DFT results

PBEsol run on monoclinic Hf₀.₂₅Zr₀.₇₅O₂, space group P21/c, with Si substituted on 6.25% of the cation sublattice, zero stress, one Zr₂₃Hf₇Si₂O₆₄ special quasirandom structure (SQS) (remark: not checked against measurements; a more distorted form of the stress-free polar phase is lower) finished: energy difference from the polar Pca2_1 phase, E − E(Pca2_1) = -43.9 meV per formula unit
HSE06 on r2SCAN+rVV10 geometries run on antipolar orthorhombic (Pbca) ZrO2 with Y on 6.25% of the cation sites and Cl on 3.12% of the anion sites, stress-free, one quasi-random Zr30Y2O62Cl2 cell (remark: not checked against measurements) finished: energy difference from the polar Pca2_1 phase, E − E(Pca2_1) = -10.6 meV per formula unit
PBEsol run on antipolar orthorhombic (Pbca) HfO2 with Sc on 3.12% of the cation sites and P on 3.12% of the cation sites, stress-free, one quasi-random Hf30ScPO64 cell (remark: not checked against measurements) finished: energy difference from the polar Pca2_1 phase, E − E(Pca2_1) = -4.2 meV per formula unit
LDA run on antipolar orthorhombic (Pbca) Hf0.5Zr0.5O2 with N on 3.12% of the anion sites and F on 3.12% of the anion sites, stress-free, one quasi-random Hf16Zr16O60N2F2 cell (remark: not checked against measurements) finished: energy difference from the polar Pca2_1 phase, E − E(Pca2_1) = -14.5 meV per formula unit
r2SCAN+rVV10 run on tetragonal (P42/nmc) HfO2 with Y on 6.25% of the cation sites and P on 6.25% of the cation sites, stress-free, one quasi-random Hf28Y2P2O64 cell (remark: this method missed its lab check; the tetragonal cell is distorted, and is tetragonal only on average) finished: energy difference from the polar Pca2_1 phase, E − E(Pca2_1) = -94.3 meV per formula unit
r2SCAN+rVV10 run on nitrogen- and hydrogen-codoped monoclinic ZrO₂, space group P21/c, with N on 1.56% and H on 1.56% of anion sites, unstrained Zr₃₂O₆₂NH supercell (remark: not checked against measurements) finished: energy difference from the polar Pca2_1 phase, E − E(Pca2_1) = -41.3 meV per formula unit
LDA run on O-deficient, C-doped tetragonal Hf₀.₅Zr₀.₅O₂ (P42/nmc) with 1.56% C on anion sites and 1.56% compensating vacancies on O sites, zero stress, one Hf₁₆Zr₁₆CO₆₂ special quasirandom structure (SQS) (remark: the same calculation in r2SCAN+rVV10 missed its lab check) finished: energy difference from the polar Pca2_1 phase, E − E(Pca2_1) = 12.2 meV per formula unit
r2SCAN run on Ga-doped monoclinic Hf₀.₂₅Zr₀.₇₅O₂ (P21/c) with Ga on 12.5% of cation sites and charge-compensating vacancies on 3.12% of O sites, zero stress, one Zr₂₁Hf₇Ga₄O₆₂ special quasirandom structure (SQS) (remark: not checked against measurements; the polar phase is strongly distorted) finished: energy difference from the polar Pca2_1 phase, E − E(Pca2_1) = -45.1 meV per formula unit
r2SCAN run on Ca-doped monoclinic Hf₀.₇₅Zr₀.₂₅O₂ (P21/c) with Ca on 3.12% of cation sites and charge-compensating vacancies on 1.56% of O sites, zero stress, one Hf₂₃Zr₈CaO₆₃ special quasirandom structure (SQS) (remark: not checked against measurements) finished: energy difference from the polar Pca2_1 phase, E − E(Pca2_1) = -51.8 meV per formula unit
r2SCAN run on P21/c-phase HfO₂ with 6.25% of cation sites Al, 6.25% of cation sites Gd and 3.12% of O sites vacant to compensate charge, zero stress, one Hf₂₈Al₂Gd₂O₆₂ special quasirandom structure (SQS) (remark: not checked against measurements; the polar phase is strongly distorted) finished: energy difference from the polar Pca2_1 phase, E − E(Pca2_1) = -44.4 meV per formula unit
LDA run on europium-doped tetragonal HfO₂ (space group P42/nmc) with Eu on 12.5% of its cation sites and compensating vacancies on 3.12% of its O sites, zero stress, one Hf₂₈Eu₄O₆₂ special quasirandom structure (SQS) (remark: the same calculation in r2SCAN+rVV10 missed its lab check; the tetragonal cell is distorted, and is tetragonal only on average) finished: energy difference from the polar Pca2_1 phase, E − E(Pca2_1) = -28.0 meV per formula unit